{"compound": "AgNaIn2S4", "space_group": "I-42m", "method": "LDA", "electron effective mass m* [m_e]": 0.16}
{"compound": "BaPt2P", "space_group": "I4_1/amd", "system": "+1.5% biaxial strain in the (110) plane", "method": "PBEsol", "electronic density of states near the Fermi level (within about 0.2 eV) [states/eV per atom]": 0.344, "ΔE vs. the undeformed cell [meV/atom]": 3.839, "mean biaxial stress (tension positive) [GPa]": 1.617}
{"compound": "CsNa2P", "space_group": "R-3m", "system": "on the lattice of CsNa2As", "method": "rMGGAC", "electron effective mass m* [m_e]": 0.23}
{"compound": "PdAl2", "space_group": "Fm-3m", "method": "PET-OMat-S (machine-learned potential)", "GH [GPa]": 21.46, "Young's modulus (Voigt–Reuss–Hill average) [GPa]": 60.40, "C11 [GPa]": 130.2, "C12 [GPa]": 97.19, "C44 [GPa]": 25.58, "Hill-averaged Poisson ratio": 0.407}
{"compound": "CrFePt2", "space_group": "Pmm2", "method": "TM", "remark": "not the ground state; doubtful", "net magnetic moment μ [Bohr magnetons per atom]": 0.50}
{"compound": "ZnPbSn2O6", "space_group": "R3", "method": "PBEsol+D3(BJ)", "calculated Eg [eV]": 0.84}
{"compound": "Ti4MoSi3", "space_group": "Cmmm", "system": "at 8 GPa", "method": "LAK", "calculated Eg [eV]": 0.00}
{"compound": "RbNbO3 (rubidium niobate)", "space_group": "R3m", "system": "on the lattice of KNbO3", "method": "mBEEF", "calculated lowest direct band-gap energy E_dir [eV]": 4.138}
{"compound": "NbV3O10", "space_group": "P1", "system": "at 1.5 GPa", "method": "HSE06", "calculated Eg [eV]": 3.20}
{"compound": "Cs2CrClBr5", "space_group": "I4mm", "system": "+2.4% biaxial strain in the (001) plane", "method": "PBEsol", "volume [A^3/atom]": 31.9}
{"compound": "Li2TiI6", "space_group": "P-31m", "method": "r2SCAN-L", "remark": "doubtful", "electron effective mass m* [m_e]": 2.33}
{"compound": "Co7Sn", "space_group": "Fm-3m", "system": "+0.8% uniaxial strain along [110]", "method": "PBEsol", "volume [A^3/atom]": 11.5}
{"compound": "TiRh2Al5", "space_group": "Cm", "system": "+0.8% uniaxial strain along [001]", "method": "r2SCAN", "volume [A^3/atom]": 14.9}
{"compound": "alpha-oxygen (O)", "system": "at 1.5 GPa", "method": "vdW-DF-cx", "net magnetic moment μ [Bohr magnetons per atom]": 1.00}
{"compound": "TaTiCo3Cu", "space_group": "R3m", "system": "+0.8% uniaxial strain along [0001]", "method": "optB88-vdW", "electronic density of states near the Fermi level (within about 0.2 eV) [states/eV per atom]": 1.281}
{"compound": "VSnPtSe6", "space_group": "Cm", "system": "spins alternating (001) planes", "method": "rVV10", "net magnetic moment μ [Bohr magnetons per atom]": 0.00}
{"compound": "UFeS3", "space_group": "Cmcm", "system": "+2.4% uniaxial strain along [001]", "method": "LDA", "volume [A^3/atom]": 15.5}
{"compound": "Sr3Mg2P4", "space_group": "C2/m", "system": "+1% biaxial strain in the (100) plane", "method": "PET-OMat-S (machine-learned potential)", "volume [A^3/atom]": 25.1}
{"compound": "NdCuO3", "space_group": "Pm-3m", "method": "PBEsol", "formation energy [eV/atom]": -1.97}
{"compound": "PbLa2ZrO6", "space_group": "R32", "method": "PBEsol", "formation energy [eV/atom]": -2.68}
{"compound": "Ba3Sc4O9", "space_group": "R-3", "method": "r2SCAN", "directional harmonic mean hole mass ⟨1/mh*⟩⁻¹ [m_e]": 1.445}
{"compound": "Ca2HfS2Se2", "space_group": "I4/mmm", "method": "PBEsol", "formation energy [eV/atom]": -1.65}
{"compound": "Li2HCl", "space_group": "R-3m", "system": "+3% biaxial strain in the (0001) plane", "method": "WC", "frequency of the lowest Γ-point optical mode (negative values denote imaginary frequencies) [cm-1]": 203.2}
{"compound": "HfZrCu2Ga2", "space_group": "P-6m2", "system": "-1% uniaxial strain along [0001]", "method": "BEEF-vdW", "volume [A^3/atom]": 16.6}
{"compound": "LiZnGe", "space_group": "P6_3/mmc", "method": "r2SCAN+SOC", "electronic density of states near the Fermi level (within about 0.2 eV) [states/eV per atom]": 0.211}
{"compound": "Lu3Ru2Pt", "space_group": "P4/mmm", "method": "MACE-MPA-0 (machine-learned potential)", "frequency of the lowest Γ-point optical mode (negative values denote imaginary frequencies) [cm-1]": 50.18}
{"compound": "C6H9N3S2", "space_group": "P2_1", "method": "rVV10", "calculated lowest direct band-gap energy E_dir [eV]": 1.694}
{"compound": "MgHgGe2As4", "space_group": "I-4", "method": "PBEsol", "remark": "without LO-TO splitting", "highest phonon wavenumber at q = 0 (without LO–TO splitting) [cm-1]": 292}
{"compound": "Sn4Hg2S3Te3", "space_group": "Pm", "system": "at 1 GPa", "method": "HLE17", "calculated Eg [eV]": 0.91}
{"compound": "PdAuSb2", "space_group": "P-3m1", "system": "at 1 GPa", "method": "r2SCAN", "volume change [%]": -0.940}
{"compound": "WCl3Br", "space_group": "C2/m", "system": "at 1.5 GPa", "method": "rev-vdW-DF2", "volume [A^3/atom]": 22.7}
{"compound": "CoPd2NiGe8", "space_group": "C2", "method": "HSE06", "electronic density of states near the Fermi level (within about 0.4 eV) [states/eV per atom]": 0.277}